First-principles data

Compound & Case & Theory & Remark & Result \\
\hline
m-phase ZrO₂ (P21/c), Mg dopant at 3.12% of cation sites, O vacancies at 1.56% (charge-compensating) and 1.56% (uncompensated) of O sites & 0 GPa, Zr₃₁MgO₆₂ quasirandom supercell, single configuration & r2SCAN+rVV10 & - & effective coordination number of Mg 5.7; average first-shell bond length of Mg 2.113 Å; effective coordination number of Zr 6.5; average first-shell bond length of Zr 2.136 Å; effective coordination number of O 3.4; average first-shell bond length of O 2.137 Å \\
Pca2₁ Hf₀.₅Zr₀.₅O₂ with 6.25% Mg on cation sites, compensated by vacancies on 3.12% of O sites & (111) film, in-plane biaxial strain -2%, a single quasi-random Hf₁₅Zr₁₅Mg₂O₆₂ configuration & r2SCAN+rVV10 & - & effective coordination number of Mg 5.4; average first-shell bond length of Mg 2.075 Å; effective coordination number of Hf 6.6; average first-shell bond length of Hf 2.111 Å; effective coordination number of Zr 6.6; average first-shell bond length of Zr 2.129 Å \\
rs-BaO (16-f.u. supercell, 1 Ba replaced with Mg) & fully optimized at 0 GPa, R3m space group & r2SCAN+rVV10 & not checked against measurements & effective coordination number of Mg 3; maximum deviation of magnesium from its ideal crystallographic position 0.89 Å; maximum deviation of oxygen from its ideal crystallographic position 0.38 Å \\